DFT results

Calculations on Li6Cl2I3Br (space group P1) with HSE06 (remark: doubtful: it includes the strain energy of another functional's geometry) yield a mixing energy relative to Li₃ClI₂ and Li₃ClBr₂ in the Imm2 structure of 3.401 meV atom⁻¹.
With PBEsol, we obtain for Ta2Nb2MoP5 (space group P-6m2) a bulk modulus B0 of 213 GPa.